DFT results

## pseudobrookite magnesium dititanate, (010) biaxial strain, ε = -0.8%
DFT (PBEsol) results
harmonic average of the effective mass of holes over crystal directions: 1.016 mₑ
strain-induced change in total energy: 1.468 meV/atom
mean in-plane stress (negative in compression): -2.343 GPa